Calculated properties

DFT-HSE06 run on monoclinic ZrO2 [P2_1/c], calcium–vacancy complex (Ca_Zr–v_O), charge +1, spin 1/2, on the O site with 3 Zr at a mean 2.09 Å, about C1 symmetry, nucleus: O with 3 Zr at 2.05 to 2.22 Å, 2.53 Å from the atom with the most spin (remark: this charge is never the stable one) finished: isotropic hyperfine parameter a for ¹⁷O = -19.4 MHz, A_dip(¹⁷O) (A∥ = A_iso + 2A_dip) = -16.3 MHz, e²qQ/h for ¹⁷O = -1.82 MHz, ηQ = 0.72, spin density integrated over the atom's Voronoi cell = 0.095 electrons, spin-up minus spin-down s occupation in the atom's PAW sphere = 0.003 electrons
DFT-r2SCAN run on (Mg, Si)-codoped w-GaN with Mg on 8.33% and Si on 8.33% of cation sites, (0001) film under -2% biaxial strain, one quasirandom Ga40Mg4Si4N48 supercell, lowest of the unconstrained polarization-reversal paths found, 48 f.u. reversed (remark: not checked against measurements) finished: barrier height for polarization switching = 107.8 meV per formula unit
RPBE run on V impurity at the Sigma 3 (111) symmetric tilt boundary about [1-10] in bcc Mo, 0.69 nm² per solute atom (remark: only its sign in r2SCAN was checked against measurements) finished: Δ(2γ_int) per solute atom in the Rice-Wang model, solute at its most stable site on either fracture surface (negative = embrittling) = -0.03 eV
rev-vdW-DF2 run on the reaction SiH3CH3* → SiH2CH3* + H* on Si-terminated NbSi2(10-12) precovered with 6.5 Br per nm², 1.53 nm² cell (remark: this method missed its lab check on clean surfaces' barriers; the surface itself rearranges) finished: activation energy of the reverse reaction from the separately adsorbed products = 0.79 eV, transition-state energy relative to the gas-phase reactant = 0.37 eV
PBEsol + Kubo-Greenwood run on Ir [Fm-3m], randomly placed S atoms on Ir sites, 5.8 per 100 lattice sites, atoms at rest, averaged over directions (remark: not fully relaxed) finished: ρ_res = 28.3 uOhm cm, specific residual resistivity of the defects ρ0/c = 4.9 μΩ cm per % of sites
HSE06-D3(BJ)//r2SCAN+rVV10 run on fluorinated m-HfO2(-111) with 18.3 F/nm², reaction Hf* + 4 F* + 2 Sn(acac)2(g) → Hf vacancy + HfF2(acac)2(g) + 2 SnF(acac)(g) at a top Hf atom (originally bonded to 6 F; already out on the surface, 6.3 Å from its lattice site), rebuilt surface structure, A_cell = 1.31 nm² (remark: r2SCAN+rVV10 missed its lab check on which materials etch; the surface has many rebuilt forms, and lower ones may exist; the surface is metastable, as it has a lower form) finished: total reaction energy per atom removed = 1.45 eV
RPBE//r2SCAN+rVV10 run on β-ZrF4(100) with one added ZrF4 unit, ligand transfer F* + Sn(acac)2 → acac* + SnF(acac), which hands acac to the added Zr atom (originally bonded to 6 F), 1.54 nm² cell (remark: not checked against measurements) finished: ΔEr between separated reactants and separated products, surface in its lowest-lying structure found = -0.67 eV
ωB97M-V//r2SCAN+rVV10 run on MgO bulk [Fm-3m], etch reaction MgO(s) + 2 HCl(g) + 2 CH3CN(g) → MgCl2(CH3CN)2(g) + H2O(g) (remark: only r2SCAN+rVV10 has a lab check's verdict) finished: total reaction energy per atom removed = -0.40 eV
harmonic transition-state theory on RPBE//rev-vdW-DF2 run on SiCl4* → SiCl3* + Cl* on Si-terminated Mo3Si(110) with 4.4 Cl nm⁻² preadsorbed, simulation cell of 1.35 nm² in the surface plane (remark: DFT didn't follow the whole path; the reactant is unbound in this method, so this means little) finished: log10 of the forward rate coefficient in s⁻¹ at 200 °C = 5.8, log10 of the forward rate coefficient in s⁻¹ at 300 °C = 6.9, log10 of the forward rate coefficient in s⁻¹ at 400 °C = 7.6
PBEsol on HSE06 geometries run on rutile SnO2, gallium–nitrogen complex (Ga_Sn–N_O), charge -1, spin 1/2, about C2v symmetry, nucleus: O with 3 Sn at 2.05 to 2.07 Å, 3.22 Å from the atom with the most spin, mean of 2 alike finished: isotropic hyperfine parameter a for ¹⁷O = 2.36 MHz, A_dip(¹⁷O) (A∥ = A_iso + 2A_dip) = 0.28 MHz, e²qQ/h for ¹⁷O = 6.25 MHz, spin density integrated over the atom's Voronoi cell = -0.004 electrons
r2SCAN-D4//ωB97X-D3(BJ) run on the gas-phase oxidative addition Ni(CO)3 + HF → NiHF(CO)3 (remark: the same calculation in ωB97M-V missed its lab check on transition metals' reaction enthalpies; the path may end in a higher isomer of the product) finished: ΔH_rxn at 298 K = 89.3 kJ mol⁻¹
r2SCAN molecular dynamics run on rearranged form of fluorinated wurtzite ZnO(10-10), with F, recoil ejection of F from the surface, 1.34 nm² slab at 0 K, F launched at 7.238 eV along the outward normal from 1.93 Å below the top atom, 3 bonds to substrate Zn, single run finished: displacement of F along the outward surface normal after 64.09 fs = 3.54 Å, displacement of F along the outward surface normal after 81.53 fs = 4.06 Å
DFT-r2SCAN run on amorphous Ga-Zn-O with Ga:Zn = 5:1, O vacancy with one H 2.9 Å away (charge 0; as H on metal; the missing O was bonded to 3 Ga; the metals nearest to the vacant site are Ga at 1.7 Å, Ga at 1.8 Å, Ga at 2.2 Å, Ga at 3.4 Å and Ga at 3.4 Å) (remark: not checked against measurements; a learned potential made the glass; this form is never the stable one in HSE06) finished: standard deviation σ of the entire In, Ga and H hyperfine pattern in ESR = 95.0 mT, rms width of the whole ESR spectrum from In, Ga and H hyperfine coupling with the dominant nucleus omitted = 10.9 mT, normalized participation ratio of the spin density (~170-atom cell) = 0.036
TASK on r2SCAN+rVV10 geometries run on ferroelectric Pca2_1 Hf0.5Zr0.5O2(001) film sandwiched between Ti-terminated TiN(111) electrodes under short-circuit conditions, 8-cation-layer single-domain film, chemically ordered alloy, rock-salt TiN electrodes strained to match it, abrupt interfaces, polarization relative to cubic fluorite, O-enriched top interface (1/2 atom added per outermost cation), polarized toward the bottom electrode (remark: the same calculation in HSE06 missed its lab check; the film became distorted at an interface) finished: electron barrier height for polarization directed away from the interface = 0.90 eV, electron Schottky barrier height with polarization pointing toward the interface = 0.49 eV
r2SCAN on HSE06 geometries run on w-AlN, yttrium–vacancy complex (Y_Al–v_N), Q = +2, S = 1/2, point group ~Cs finished: total spin-up minus spin-down population of the Al atoms = 0.54 electrons, total spin-up minus spin-down population of the N atoms = 0.26 electrons, total spin-up minus spin-down population of the Y atoms = 0.20 electrons
transition-state theory on HSE06-D3(BJ)//r2SCAN+rVV10 run on Br-terminated Ge(100)-(2×1) (one Br per dimer atom), etch step (*Ge)2GeBr2 + HBr(g) → (*Ge)GeBr3 + *GeH (HBr breaking the Ge-Ge back bond; once the site has reacted with 1 HBr), periodic slab with a lateral area of 1.28 nm² (remark: r2SCAN+rVV10 missed its lab check on barriers; a higher saddle may lie on the way; includes the strain of a crowded layer) finished: log10(r/s⁻¹) for barrier crossing per vacant site from the gas at 1 Torr and 25 °C = -21.1, log10(r/s⁻¹) for barrier crossing per vacant site from the gas at 1 Torr and 250 °C = -10.9, log10(r/s⁻¹) for barrier crossing per vacant site from the gas at 1 Torr and 600 °C = -5.4, decadic logarithm of the barrier-crossing rate constant in s⁻¹ from the adsorbed state at 25 °C = -16.2, decadic logarithm of the barrier-crossing rate constant in s⁻¹ from the adsorbed state at 250 °C = -4.3, decadic logarithm of the barrier-crossing rate constant in s⁻¹ from the adsorbed state at 600 °C = 2.0